With DFT-HSE06, we obtain for Be11 Ca1 Se12 (R-3c, #167) a theoretical bandgap of 2.9 eV.
With DFT-r2SCAN, we obtain for Ba1 Nb3 O6 (P6322, #182) a total magnetic moment per atom of 0.0 μB/atom.
With the study of doping limits (r2SCAN, against HSE06's band edges), we obtain for In3GaO6 (R3) a p-type dopability limit above the valence band edge of 1.23 eV and an n-type doping limit below the conduction band minimum of -1.59 eV.
Calculations on GaAlTe2 (R3m) with r2SCAN+rVV10 yield a theoretical bandgap of 0.9 eV.
With DFT-HSE06, we obtain for Mg8 Mo16 O55 Po1 (P1, #1) a mass density of 3.57 g cm⁻³.
With vdW-DF-cx, we obtain for Cs2 Sr2 Te3 (R-3m, #166) a mass density of 4.56 g cm⁻³ and an energy above the convex hull of competing phases of 131 meV per atom.
With DFT-r2SCAN, we obtain for interstitial H in LaPd15Bi4 (P4/mmm) a binding energy of a single interstitial H atom of 0.09 eV, an effective volume of one added hydrogen atom of 3.2 Å³ and a ΔM_tot of the cell on adding one H atom of 0.00 μB.
With DFT-r2SCAN, we obtain for the (10-1) surface of MgHf2Ti3N6 (C2/m) a surface energy of 1.5 J m⁻².
Calculations on a (121)-oriented Cu1 Li1 Mg1 S4 Sn1 surface (I-4, #82) with DFT-r2SCAN yield a surface energy of 0.6 J m⁻².
Calculations on Bi4 O9 Sr3 (P21/m, #11) with r2SCAN+rVV10 yield a mass density of 7.08 g cm⁻³, an energy above the convex hull of competing phases of 28 meV per atom and a cohesive energy of 4.63 eV per atom.
With a fit to the RPA's screening (on r2SCAN's bands), we obtain for Be4 O7 Zn3 (Cmc21, #36) a screening wave vector of 1.47 Å⁻¹.
With DFT-r2SCAN, we obtain for a (010)-oriented Al1 Li7 Nb2 O10 surface (P2/c, #13) a surface energy of 0.9 J m⁻².
Calculations on interstitial Cu in Li3Zn4NbS8 (P-4) with DFT-r2SCAN yield a ΔM_tot of the cell on adding one Cu atom of 1 μB.
Calculations on Cs4 Ge10 La7 Se14 Th5 (P3m1, #156) with DFT-r2SCAN yield a cell volume per atom of 31 Å^3/atom.
With RPBE, we obtain for CaCoSc2SbI4 (R3m) (compare: mixture) a RPBE equilibrium volume of 39.50 Å^3/atom and a formation energy computed using the RPBE functional of -1.158 eV per atom.
Calculations on Sr5Ta6O20 (P21) with r2SCAN+rVV10 yield a total magnetic moment per atom of 0.0 μB/atom.